Calculated properties

- AgAu2Ge in Cmcm, no. 63: r2SCAN-L (remark: doubtful: it includes the strain energy of another functional's geometry) mixing energy relative to Ag3Ge and Au3Ge in the P63/mmc structure -36.95 meV per atom
- Ag5AuGe2 in Amm2, no. 38: r2SCAN-L (remark: doubtful: it includes the strain energy of another functional's geometry) mixing energy relative to Ag3Ge and Au3Ge in the P63/mmc structure -14.07 meV per atom